Computed values

[r2SCAN+rVV10] Fm-3m Cu(100) on Pnma CaTiO3(010): shortest interfacial contact distance = 2.04 Å, dipole potential step across the interface = 0.477 eV
[DFT (r2SCAN)] Mn3Fe3Co2Ni4 [P4mm]: atomic volume = 11.9 Å³/atom
[r2SCAN+rVV10 with HSE06 band edges] NaMgF3(010) (Pnma)/SeO2(100) (P42/mbc) junction: VBO (NaMgF3 relative to SeO2) = -0.597 eV, CBO (NaMgF3 relative to SeO2) = 3.99 eV
[r2SCAN+rVV10 with HSE06 band edges] CsF(110) (Fm-3m)/Bi2Al4O9(100) (Pbam) junction: VBO (CsF relative to Bi2Al4O9) = -1.47 eV, CBO (CsF relative to Bi2Al4O9) = 2.01 eV
[r2SCAN+rVV10] Ca2Nb2O7(110) (Fd-3m) deposited on PbSe(110) (Fm-3m): work of separation = 0.416 J/m^2, shortest interfacial contact distance = 2.52 Å
[r2SCAN+rVV10] P63/mmc Zr(0001) on Pm-3m YAg(100), fit 4: work of separation = 2.78 J/m^2, shortest interfacial contact distance = 2.72 Å, work function difference (Zr minus YAg) = 0.346 eV
[r2SCAN+rVV10] BaMoO3(110) (Pm-3m) deposited on IrSi(010) (Pnma): work of separation = 1.83 J/m^2, shortest interfacial contact distance = 1.67 Å, work function difference (BaMoO3 minus IrSi) = -1.49 eV
[DFT (r2SCAN)] Ca8TeS7 [Fm-3m]: atomic volume = 24.3 Å³/atom
[r2SCAN+rVV10 with HSE06 band edges] Ca(110) (Fm-3m) on GaN(11-20) (P63mc) (remark: this method failed a lab check: a barrier's change between two metals on one substrate): n-type Schottky barrier height = 0.991 eV, p-type Schottky barrier height = 2.21 eV
[r2SCAN+rVV10] Ti(10-10) (P63/mmc) deposited on BaMg2Sb2(10-11) (P-3m1) (remark: this method failed a lab check: work of separation): work of separation = 1.59 J/m^2
[r2SCAN+rVV10 with HSE06 band edges] Pt(110) (Fm-3m) on AgAlO2(10-10) (P63/mmc) (remark: this method failed a lab check: a barrier's change between two metals on one substrate): n-type Schottky barrier height = 1.27 eV, p-type Schottky barrier height = 1.61 eV
[r2SCAN+rVV10 with HSE06 band edges] InSe(0001) (P63/mmc)/SrGd2O4(001) (Pnma) junction (remark: 4f levels left out): VBO (InSe relative to SrGd2O4) = 0.730 eV, CBO (InSe relative to SrGd2O4) = -3.24 eV